First-principles data

Formula  Symmetry  Functional  Remark  Result
As4Pd3PtZr3  Cm, No. 8  GGA-PBEsol  -  harmonic average of the effective mass of holes over crystal directions 0.439 m0; mixing energy relative to Zr3Pt4As4 and Zr3Pd4As4 in the I-42m structure 0.090 meV atom⁻¹
SrBiO2Cl  P21/m  GGA-PBEsol  -  harmonic average of the effective mass of holes over crystal directions 1.564 m0; Voigt–Reuss–Hill shear modulus 17.31 GPa; E_VRH 45.47 GPa; νH 0.313; polycrystalline P-wave velocity 3.358 km/s
BaCdOS  P6_3mc, No. 186  GGA-PBEsol  doubtful  harmonic average of the effective mass of holes over crystal directions 2.811 m0
CaMg2CdTe2Se2  I4/mmm  HSE  -  harmonic average of the effective mass of holes over crystal directions 0.732 m0